Simulation summary

| crystal | system | method | remark | result |
|---|---|---|---|---|
| CH3CH(CH3)OH adsorbed on Ru(0001) precovered with 2.9 CH2CHCH2 per nm² | 1.02 nm² cell | rev-vdW-DF2 | - | longest C-C bond length within the adsorbate 1.52 Å; C-O bond length within the adsorbate 1.45 Å |
| amorphous gallium-zinc oxide (1:5 Ga:Zn) | Zn atom (bonded to 4 O at 1.95 to 2.00 Å), quenched structure 7, no defects | r2SCAN with semicore states | such values missed their lab check; a learned potential made the glass | quadrupole coupling C_Q of ⁶⁷Zn -15.6 MHz |
| TiO$_2$ in non-crystalline form | reaction Ti-O + H2S → Ti-SH + H-O of one molecule with one Ti-O bond, in the product formed at one 1.88 Å bond chosen for its low-lying saddle point, between the attacked Ti (bonded to 6 O) and the leaving O (bonded to 3 Ti, at 94° and 131° to the bond) | r2SCAN+rVV10 | a learned potential made the glass; other bonds change too; the attacked bond doesn't fully break | distance from the attacked Ti to the leaving O 2.11 Å; distance from the attacked Ti to the molecule's S 2.84 Å; distance from the molecule's S to the transferred H 2.09 Å; distance from the leaving O to the transferred H 0.99 Å |
| F_O defect in a-In-Ga-Zn-O with a cation ratio of In:Ga:Zn = 5:1:6 | - | HISS | a learned potential made the glass; not checked against measurements; some of the neutral vacancies are shallow in r2SCAN, and may ionise in a larger cell | standard deviation over sites of the Fermi level, counted upwards from the conduction band minimum, at which the ion takes two electrons and parts into a neutral O vacancy and a distant ion (charge +1) 0.33 eV |
| A-La$_2$O$_3$ | $\mathrm{Si_{La}}$–$\mathrm{N_{O}}$ pair, charge +3, spin 1/2, on the O site with 4 La at a mean 2.39 Å, about C1 symmetry, nucleus: N with 1 O at 1.36 Å, 1 Si at 1.82 Å and 2 La at 2.71 to 3.01 Å, part of the defect and with the most spin | r2SCAN on HSE06 geometries | in a test radical the isotropic part was over 25% off the all-electron value | isotropic ¹⁴N hyperfine coupling a 47.3 MHz; axial ¹⁴N hyperfine coupling b (A∥ = a + 2b) 33.7 MHz |
| amorphous In-Ga-Zn-O (In:Ga:Zn = 3:1:1) | In atom (bonded to 5 O; 3.31 Å from the defect) at interstitial H (charge -1; as H on metal; nearest metals In at 1.8 Å, In at 1.9 Å, In at 3.1 Å, In at 3.3 Å and Ga at 3.4 Å) | r2SCAN meta-GGA | not checked against measurements; a learned potential made the glass; usually not the lowest form at this charge; without the cell's charged background, about 0.2 eV higher per unit of positive charge; with the core hole its sign may differ | initial-state In 1s binding-energy shift (relative to its element's mean in the defect-free film) -0.15 eV; initial-state In 1s binding-energy shift (relative to the same atom without the defect) -0.07 eV |
| a shorted capacitor of polar (Pca21) Hf0.5Zr0.5O2 (111) between Rh(111) electrodes | 6 cation planes thick, ordered alloy, fcc Rh strained to fit the film, abrupt single-domain model, polarization counted from cubic fluorite, with 1/2 F added for each outermost cation at its top interface, polarized toward the top interface | LDA on r2SCAN+rVV10 geometries | not checked against measurements; the film became distorted at an interface; includes any change in the interface's reconstruction | energy change from the stoichiometric interface (relative to F2 at 0 K, uncorrected) -3.36 eV per F added |
| amorphous In-Ga-Zn-O (In:Ga:Zn = 2:1:2) | O atom (of a hydroxyl; neighbours Zn at 2.00 Å (which has 4 O), Zn at 2.05 Å (4 O), Zn at 2.06 Å (4 O); H at 0.980 Å; 0.98 Å from the defect) at interstitial H (charge -1; as a hydroxyl; nearest metals Zn at 2.3 Å, Zn at 2.4 Å, In at 2.4 Å, Zn at 2.5 Å and Ga at 3.3 Å) | HSE06 ΔSCF on r2SCAN geometries | a learned potential made the glass; it may ionize in a larger cell; metals trap two of the electrons, and in HSE06 such forms are almost never as stable as charge +1; without the cell's charged background, about 0.2 eV higher per unit of positive charge | core-level O 1s binding-energy shift (relative to its element's mean in the defect-free film) 1.54 eV |